{"formula": "a free-standing (100) film of 4 cation layers cut from rock salt (Fm-3m) AlN", "case": "bare", "xc": "r²SCAN+rVV10", "remark": "not checked against measurements", "mean bond length in cation plane 1 from each surface, averaged over both sides [Å]": 2.011, "mean bond length in cation plane 2 from each surface, averaged over both sides [Å]": 2.021}
{"formula": "t-ZrO2 (110) slab in vacuum (P42/nmc, 8 cation layers)", "case": "(a, b, c) = (3.6, 3.6, 5.2) Å for indexing, 2:1 F-for-O exchange on both faces, 2 O replaced per face per 26 Å² cell", "xc": "r²SCAN+rVV10", "remark": "not checked against measurements; it may have no barrier to the lower form; only metastable", "mean bond length in cation plane 1 from each surface, averaged over both sides [Å]": 2.099, "mean bond length in cation plane 2 from each surface, averaged over both sides [Å]": 2.135, "mean bond length in cation plane 3 from each surface, averaged over both sides [Å]": 2.144, "mean bond length in cation plane 4 from each surface, averaged over both sides [Å]": 2.159}
{"formula": "unsupported 8-cation-layer HfO2 (-101) slab cleaved from the monoclinic P21/c phase", "case": "each face with 3 extra O in peroxide form per 35 Å² surface cell", "xc": "r²SCAN+rVV10", "remark": "not checked against measurements", "mean bond length in cation plane 1 from each surface, averaged over both sides [Å]": 2.137, "mean bond length in cation plane 2 from each surface, averaged over both sides [Å]": 2.135, "mean bond length in cation plane 3 from each surface, averaged over both sides [Å]": 2.124, "mean bond length in cation plane 4 from each surface, averaged over both sides [Å]": 2.125}
{"formula": "free-standing θ-Al2O3(001) slab (C2/m) with 6 cation layers", "case": "planes indexed in a 11.8 × 2.9 × 5.6 Å lattice, (2×1) surface mesh, loading of 2 NH3/34 Å² on each face", "xc": "r²SCAN+rVV10", "remark": "not checked against measurements", "mean bond length in cation plane 1 from each surface, averaged over both sides [Å]": 1.853, "mean bond length in cation plane 2 from each surface, averaged over both sides [Å]": 1.851, "mean bond length in cation plane 3 from each surface, averaged over both sides [Å]": 1.850}